First-principles data

r²SCAN+rVV10 run on fluorinated m-ZrO₂(1̄11) with 18.0 F/nm², ligand transfer F* + BCl3 → Cl* + BFCl2, which hands Cl to a top Zr atom (originally bonded to 5 F and 3 O; already with 1 Cl in place of as many F), 1.33 nm² cell (remark: the starting surface has a lower form; the surface is metastable, as it has a lower form) finished: Bader charge of the reacting Zr atom at the transition state = 2.68 e, Bader charge of the reacting F atom at the transition state = -0.84 e, Bader charge of the reacting B atom at the transition state = 2.17 e, Bader charge of the reacting Cl atom at the transition state = -0.60 e